| Compound | Space group | System | Theory | Heat-capacity-weighted anharmonic linewidth-to-frequency ratio in percent |
|---|---|---|---|---|
| BaN | C2/m | at 300 K | r2SCAN+rVV10 | 4.4 |
| rhombohedral PbFe3(PO4)(SO4)(OH)6 | R3m, rhombohedral | evaluated at temperature T = 300 K | r2SCAN+U | 3.8 |
| monoclinic Sr4LaO(BO3)3 | Cm, monoclinic | evaluated at temperature T = 300 K | r2SCAN | 4.7 |
| monoclinic U2(C2O4)F6·2H2O | C2/c, monoclinic | evaluated at temperature T = 300 K | r2SCAN+U | 3.7 |
| SrCaB5O9Cl·H2O | P1 | at 300 K | r2SCAN | 2.9 |
| orthorhombic Na2MgSiO4 | Pna21, orthorhombic | evaluated at temperature T = 300 K | r2SCAN | 5.7 |
| monoclinic CdSO4·H2O | P21/c, monoclinic | evaluated at temperature T = 300 K | r2SCAN | 3.6 |
| monoclinic MnVP2O7 | C2, monoclinic | evaluated at temperature T = 300 K | r2SCAN+U | 4.0 |
| soluble anhydrite (CaSO4) | P6422, hexagonal | evaluated at temperature T = 600 K | r2SCAN | 5.4 |
| Na3VOS3 | Cmc21 | at 300 K | r2SCAN | 4.7 |
| BaMg2Si2O7 | C2/c | at 300 K | r2SCAN | 3.3 |
| monoclinic Sr2BN2I | P21/m, monoclinic | evaluated at temperature T = 600 K | r2SCAN | 3.9 |
| Dy(OH)2Cl | P21/m | at 300 K | r2SCAN+rVV10 | 2.0 |
| Y2Ti2O7 | C2/m | at 300 K | r2SCAN | 4.6 |
| monoclinic KAgP2O6 | P21/c, monoclinic | evaluated at temperature T = 300 K | r2SCAN | 5.6 |
| orthorhombic Ca5Si2O8(SO4) | Pnma, orthorhombic | evaluated at temperature T = 300 K | r2SCAN | 3.1 |
| orthorhombic Ga2Al2Sb2O9 | Pbam, orthorhombic | evaluated at temperature T = 300 K | r2SCAN | 2.2 |
| monoclinic Na2Y2O(BO3)2 | P21/c, monoclinic | evaluated at temperature T = 300 K | r2SCAN | 3.3 |
| rhombohedral LiMn3(HSeO3)6(SeO3)2 | R-3, rhombohedral | evaluated at temperature T = 300 K | r2SCAN+U | 3.5 |